Calculated properties

crystal	space group	functional	remark	result	lab value
Hf2Ge3O10	C2/m	GGA-PBEsol	-	density 7.619 g/cc; average nearest-neighbour interatomic distance 1.918 Å; cell length a 9.830 Å; unit cell dimension b 5.014 Å; lattice parameter c 7.625 Å; lattice angle β of the conventional cell 121.5 degrees	-
MoTiS5	Pm	GGA-PBE	-	density 3.116 g/cc; average nearest-neighbour interatomic distance 2.330 Å; cell length a 4.651 Å; unit cell dimension b 4.557 Å; lattice parameter c 7.723 Å; lattice angle β of the conventional cell 98.06 degrees	-
WMnZnAl9	P-6m2	GGA-PBE	-	density 4.701 g/cc; average nearest-neighbour interatomic distance 2.640 Å; cell length a 8.771 Å; lattice parameter c 2.900 Å; average W-site bond length (11 nearest neighbors) 2.748 Å	-
Li2SbTaO6	R3	GGA-PBE	-	density 5.840 g/cc; average nearest-neighbour interatomic distance 2.003 Å; cell length a 5.283 Å; lattice parameter c 14.56 Å; average Sb-site bond length (6 nearest neighbors) 2.022 Å	-
indium(I) oxide (In2O)	Pn-3m	LDA	doubtful	density 6.651 g/cc	In2O (phase not stated): density = 6.99 g/cm³
Al4Bi3GaO12	R3	GGA-PBEsol	-	density 7.822 g/cc; average nearest-neighbour interatomic distance 1.968 Å; cell length a 5.255 Å; lattice parameter c 26.54 Å; average Bi-site bond length (6 nearest neighbors) 2.386 Å	-
Al4AgNi2Ir	P4/mmm	LDA	-	density 8.428 g/cc; average nearest-neighbour interatomic distance 2.548 Å; cell length a 4.189 Å; lattice parameter c 5.899 Å; average Ir-site bond length (8 nearest neighbors) 2.534 Å	-
AlIn2N2As	P3m1	GGA-PBEsol	-	density 5.847 g/cc; average nearest-neighbour interatomic distance 2.124 Å; cell length a 3.220 Å; lattice parameter c 11.37 Å; average N-site bond length (4 nearest neighbors) 2.053 Å	-
ZnAuSc	P63/mmc	GGA-PBE	-	density 9.344 g/cc; average nearest-neighbour interatomic distance 2.742 Å; cell length a 4.500 Å; lattice parameter c 6.227 Å; average Zn-site bond length (10 nearest neighbors) 2.908 Å	-
W2TeO9	Cm	GGA-PBE	-	density 5.830 g/cc; average nearest-neighbour interatomic distance 1.882 Å; cell length a 14.78 Å; unit cell dimension b 7.636 Å; lattice parameter c 7.468 Å; lattice angle β of the conventional cell 120.2 degrees	-
SnSi	Pmma	GGA-PBE	-	density 4.425 g/cc; average nearest-neighbour interatomic distance 2.576 Å; cell length a 4.284 Å; unit cell dimension b 4.209 Å; lattice parameter c 12.22 Å; average Sn-site bond length (4 nearest neighbors) 2.747 Å	-
NbBiSr2O6	I4/m	r²SCAN	-	density 6.423 g/cc; average nearest-neighbour interatomic distance 2.146 Å; cell length a 5.875 Å; lattice parameter c 8.585 Å; average Sr-site bond length (8 nearest neighbors) 2.776 Å	-
CdZnSSe	R3m	GGA-PBEsol	-	density 5.115 g/cc; average nearest-neighbour interatomic distance 2.439 Å; cell length a 4.016 Å; lattice parameter c 20.14 Å; average Zn-site bond length (4 nearest neighbors) 2.414 Å	-
hexagonal silver(I) oxide	P-3m1	LDA	-	density 9.748 g/cc; average nearest-neighbour interatomic distance 2.269 Å; cell length a 3.039 Å; lattice parameter c 4.934 Å; average O-site bond length (6 nearest neighbors) 2.269 Å	a = 3.072, c = 4.941 Å (anti-CdI2 type, high-temperature/high-pressure form); Ag2O (cubic, Pn-3m): density = 7.143 g/cm³ (289.8 K)
NbWS2Se2	P3m1	PBE+D3(BJ)	-	density 7.214 g/cc; average nearest-neighbour interatomic distance 2.477 Å; cell length a 3.284 Å; lattice parameter c 12.29 Å; average Nb-site bond length (6 nearest neighbors) 2.513 Å	-
Ga2VTaBe2	P-6m2	GGA-PBEsol	doubtful	density 8.534 g/cc; average nearest-neighbour interatomic distance 2.374 Å; cell length a 3.857 Å; lattice parameter c 5.879 Å; average Ga-site bond length (3 nearest neighbors) 2.227 Å	-